Computed values

CoO2 (cobalt(IV) oxide) (Pnnm, #58); r²SCAN; density ρ 5.96 g/cm3; E_hull (compound itself excluded from the hull) -11 meV atom⁻¹; atomisation energy per atom 4.59 eV per atom; DOS(E_F) 0.14 per eV per atom
Ba2Pd (P6_3/mmc, #194); r²SCAN; density ρ 4.64 g/cm3; atomisation energy per atom 3.05 eV per atom; DOS(E_F) 0.598 per eV per atom
BeCuO2 (P4_2/mmc, #131), temperature: 300; r2SCAN+U (remark: without scattering by spins); largest principal value of the r2SCAN+U BTE lattice thermal conductivity tensor at 300 K 84.14 W/(m·K); average κ_L at 300 K without isotope scattering (r2SCAN+U, phonon BTE) 74.43 W/(m·K); lattice thermal conductivity along the a axis at 300 K from the Boltzmann transport equation with r2SCAN+U 84.14 W/(m·K); lattice thermal conductivity along the b axis at 300 K (BTE, r2SCAN+U) 84.14 W/(m·K); lattice thermal conductivity along the c axis at 300 K (BTE, r2SCAN+U) 44.37 W/(m·K)
Cu2SSe2Si (Cmc2_1, #36); HSE06; computed band gap 1.89 eV